First-principles data

Calculations on Br migration by the interstitial mechanism in Ir (space group Fm-3m) (under 1 bar of Br2, as if the solution stayed dilute and no compound formed) with RPBE + harmonic transition-state theory on rescaled r2SCAN geometries and vibrations (remark: not checked against measurements; the small cell strains the interstitial, raising its energy; the small cell strains the saddle, raising its energy) yield a log10 of the permeability in atoms/(m s) (100 °C) of -143.7, a log10 of the permeability in atoms/(m s) (400 °C) of -71.8 and a log10 of the permeability in atoms/(m s) (800 °C) of -38.4.
Calculations on RhCl(CO)2* + O* -> RhCl(CO)* + CO2* on Rh (111) with r2SCAN+rVV10//rev-vdW-DF2 (remark: the same calculation in rev-vdW-DF2 missed its lab check; the saddle is only one stage's, and another may be higher; a lower path, on which other bonds change too, may exist; DFT didn't follow the whole path; the slab's lower magnetic state isn't used) yield an activation barrier from the separately adsorbed reactants of 1.86 eV.